DFT results

At the r2SCAN+U level, YbMnO3 [Pnma] shows a formation enthalpy of -2.82 eV/atom.
At the DFT-r2SCAN level, Fe4Al3Si [I4/mmm] shows a formation enthalpy of -0.19 eV/atom.
At the DFT-r2SCAN level, Fe3Pd8 [#12] shows a formation enthalpy of -0.15 eV/atom.
According to r2SCAN+rVV10, 2H delafossite AgCoO2 has a formation enthalpy of -1.04 eV/atom.
At the DFT-r2SCAN level, Ni4AlGe3 [#8] shows a formation enthalpy of -0.32 eV/atom.
At the DFT-r2SCAN level, Hf2Zr3Ge4 [P21/c] shows a formation enthalpy of -0.82 eV/atom.
According to DFT-r2SCAN, Mn8Ir [#139] has a formation enthalpy of -0.14 eV/atom.
At the DFT-r2SCAN level, LaPd2Sb2 [P4/nmm] shows a formation enthalpy of -0.95 eV/atom.